- Li$_{2}$CdGeO$_{4}$ (C222$_{1}$, orthorhombic): LDA (remark: doubtful: it includes the strain energy of another functional's geometry) ΔE$_{f}$ -1.96 eV per atom
- β-TaNO (P2$_{1}$/c, monoclinic): PBE ΔE$_{f}$ -1.93 eV per atom
- Hf$_{2}$Al$_{3}$ (Fdd2, orthorhombic): PBEsol ΔE$_{f}$ -0.43 eV per atom
- TiSiO4 (C2): PBE ΔE$_{f}$ -2.84 eV per atom
- CdHg$_{5}$Se$_{6}$ (Pm, monoclinic): PBE ΔE$_{f}$ -0.28 eV per atom
- Ti$_{2}$TaNbB$_{8}$ (Pmmm, orthorhombic): SevenNet-0 (machine-learned potential) ΔE$_{f}$ -0.95 eV per atom
- MoReS$_{2}$Se$_{2}$ (Cm, monoclinic), free-standing 2D crystal, 1 monolayer: PBE+D3(BJ) ΔE$_{f}$ -0.44 eV per atom
- HfTiGe$_{2}$Si$_{2}$ (C2, monoclinic): LDA (remark: doubtful: it includes the strain energy of another functional's geometry) ΔE$_{f}$ -0.53 eV per atom
- ScAlO$_{3}$ (C2/m, monoclinic): SevenNet-l3i5 (machine-learned potential) ΔE$_{f}$ -3.17 eV per atom
- monoclinic InTaO$_{4}$: LDA (remark: doubtful: it includes the strain energy of another functional's geometry) ΔE$_{f}$ -2.70 eV per atom
- ScHf$_{2}$C$_{3}$ (P$\bar{3}$m1, trigonal): PBEsol ΔE$_{f}$ -0.77 eV per atom
- Ag$_{2}$AlInCl$_{8}$ (P$\bar{1}$, triclinic): PBE (remark: doubtful: it includes the strain energy of another functional's geometry) ΔE$_{f}$ -1.02 eV per atom
- RhNiAl$_{2}$ (P4/mmm, tetragonal): r2SCAN ΔE$_{f}$ -0.91 eV per atom
- SbI$_{3}$Cl$_{8}$ (P$\bar{1}$, triclinic): LDA (remark: doubtful: it includes the strain energy of another functional's geometry) ΔE$_{f}$ -0.71 eV per atom
- cassiterite (SnO$_{2}$): PBEsol+D3 (remark: doubtful: it includes the strain energy of another functional's geometry) ΔE$_{f}$ -1.83 eV per atom; vs expt.: formation enthalpy -580.7 kJ/mol, or -2.006 eV/atom (tetragonal, 298 K)
- GeSi$_{4}$C (P3m1, trigonal): PBEsol ΔE$_{f}$ 0.30 eV per atom